With r²SCAN-D4//rev-vdW-DF2, we obtain for solid Ga(C6H15Sb)(tBu)3 (C6H15Sb has SMILES C[CH2][Sb]([CH2]C)[CH2]C) (molecular crystal, space group P21/c, Z = 4 in the primitive cell) (remark: the same calculation in rev-vdW-DF2 missed its lab check on differences between like compounds) a sublimation energy at 0 K without ZPE of 115.2 kJ/mol, a ΔH_sub(298 K) estimated as ΔE_static − 2RT of 110.3 kJ/mol and a D4 dispersion contribution to the static sublimation energy of 78.3 kJ/mol.